Calculated properties

When the band of the Zr-F stretch of F bonded to two Zr (mixed with the antisymmetric Zr-F stretch of F bonded to three Zr; skeletal bend at Zr bonded to five F and three O; 6 modes per cell) on fluorinated monoclinic ZrO2(-111), with 18.0 F per nm² (1.3 nm² cell) is calculated with r²SCAN+rVV10 (remark: such values missed their lab check in r2SCAN+rVV10; less sure, as it couples to atoms that were held), the mean harmonic wavenumber weighted by IR intensity is 538 cm^-1. When the band of the bend of OH bonded to Si (mixed with the rock of CH3 bonded to N; one mode per cell) at the reacting site after the step O-H* + Hf(NEtMe)4 → O-Hf(NEtMe)3* + HNEtMe on OH/H-terminated Si(100)-(2×1) (one of each per dimer, all OH on the same side of the dimer row) (1.2 nm² cell) is calculated with r²SCAN+rVV10 (remark: the product may have lower forms), the band position (harmonic approximation) is 1091 cm^-1 and the harmonic vibrational frequency upon H-to-D isotopic substitution is 784 cm^-1.